Computed values

formula & space group & case & functional & mean distance to the nearest neighbour [Å] & distance between the film's outermost nuclei [Å] & shortest distance between two atoms [Å] \\
\hline
MoP$_{4}$ (0 0 1) & C2/c & film thickness 10.8 Å & GGA-PBEsol & 2.221 & 9.110 & 2.183 \\